DFT-PBEsol run on SnPb4SeTe4 (space group C2/m) finished: K0 = 47 GPa
DFT-PBEsol run on Cd4HgS4Te (space group I-4m2) (remark: without LO-TO splitting) finished: top zone-centre optical mode = 271 cm^-1
DFT (r2SCAN) run on anti-NiAs-type NbN, under uniaxial strain of -0.8% in the [0001] direction finished: ρ(300 K) = 16.9 micro-ohm cm; vs experiment: unstrained NbN (phase not stated): resistivity 58 μΩ cm
DFT (LDA) run on BaZn2AlGe (space group Imm2) finished: N(E) within ~0.2 eV of EF = 0.294 states/eV per atom
r2SCAN+rVV10 run on NiAgSn (space group I4/mmm) finished: enthalpy of formation = 0.05 eV atom⁻¹
MACE-MPA-0 (machine-learned potential) run on Zr3SiC (space group Pm-3m) finished: volume = 17.8 Å³/atom
DFT (LDA) run on cadmium mercury zinc telluride (CdHg2ZnTe4) (space group P3m1) finished: enthalpy of formation = -0.23 eV atom⁻¹
DFT (LDA) run on kesterite CuAgZnSnS4 finished: Γ-point frequency of the computational cell's topmost phonon branch = 334.6 cm^-1